Computed values

When a free-standing 2D crystal of As2SSe2 [R-3m] (2 layers thick) is calculated with TM, the ionisation energy is 5.15 eV.
When a Cr atom occupying a Cu lattice site in Cu3N [Pm-3m] (site fraction 1/24) is calculated with r²SCAN, the unit-cell edge length a is 3.800 Å, the average distance from the dopant site to its 2 nearest neighbors is 1.984 Å and the per-atom volume change ΔV/V0 is 0.862 %.
When Y4AlS6 [C2] is calculated with PBEsol, the density of electronic states g(E) within roughly 0.4 eV on either side of the Fermi level is 0.402 states/eV per atom and the formation energy referenced to the C2/m phases of Al5S6 and Y5S6 is 66.85 meV/atom.
When RhPtGe2 [Pmn2_1] is calculated with r²SCAN, the unit-cell edge length a is 3.628 Å, the unit-cell parameter b is 5.555 Å, the lattice constant c is 6.242 Å, the density ρ is 11.70 g cm⁻³, the mean NN distance is 2.470 Å and the minimum nearest-neighbour distance is 2.458 Å.
We ran HISS on the (0001) Ir2Rh surface [P-3m1] (13.2 Å thick layer) and found that its calculated band gap is 0.00 eV.
When Ba4AgAuO4F2 [C2/m] is calculated with PBEsol, the cell volume per atom is 22.0 Å³/atom.
We ran LDA on D019 MoCo3 and found that its density of electronic states g(E) within roughly 0.4 eV on either side of the Fermi level is 0.961 states/eV per atom and its largest atomic spin magnetic moment is 0.000 Bohr magnetons.
When Mn4CoCu7Al4 [P-43m] is calculated with MACE-MPA-0 (machine-learned potential), the Hill-averaged shear modulus GH is 52.19 GPa, the Hill Young's modulus EH is 137.2 GPa, the maximum zone-centre phonon frequency ω_max of the modelled cell is 295.2 cm-1, the formation energy referenced to the Fm-3m phases of MnCo2Al and MnCu2Al is 5.555 meV/atom and the Hill-averaged Poisson ratio is 0.315.